Calculated properties

HISS run on ScFeC₂ (scandium iron carbide) (#38), (001)-plane biaxial strain: +1.6% finished: density of states within about 0.2 eV of the Fermi level = 0.248 states/eV per atom, spin polarisation near the Fermi level = -43.97 %, largest spin moment on one atom = 2.158 μB